Simulation summary

We ran DFT-LDA on polar orthorhombic (Pca21) ZrO2 with In on 12.5% of the cation sites and compensating vacancies on 3.12% of the O sites (stress-free, one quasi-random Zr28In4O62 cell, single domain, axis 1 the long one and 3 along the polarization as counted from fluorite) (remark: not checked against measurements) and found that its second-order elastic constant C11 is 345 GPa, its second-order elastic constant C22 is 368 GPa, its second-order elastic constant C33 is 356 GPa, its second-order elastic constant C23 is 134 GPa, its second-order elastic constant C13 is 116 GPa and its second-order elastic constant C12 is 152 GPa.